DFT results

Calculations on the gas-phase reaction Si(CH3)3(OCH3) + Si(OH)(OSiH3)3 → Si(CH3)3(OSi(OSiH3)3) + CH3OH (second reactant: a molecular model of a lone silanol; surface modeled: silica) with ωB97X-D3(BJ) yield a d(Si–O) of the new bond in the first product of 1.66 Å, a Mayer bond order of the new Si-O bond in the first product of 1.03, a Hirshfeld charge of the reaction-site Si atom in the first product of 0.46 e, a new H–O bond length in the second product of 0.96 Å and a Mayer bond order between the newly bonded H and O atoms in the second product of 0.98.
Calculations on the first transition state in SiO₂ hydrolysis in liquid water, modeled as Si-O bond breaking in the Si(OSiH₃)₂(OCH₃)-OSiH₃ cluster (3 further explicit waters, in pure water, associative path; at this point: Si-O forms) with B3LYP-D4/C-PCM yield an internuclear distance of the scissile Si–O bond to the leaving group of 1.639 Å, an abs(ν_imag) of 93 cm^-1, a length of the partially formed Si-O bond of 2.215 Å and an angle of the bond being formed to the leaving-group bond of 80 deg.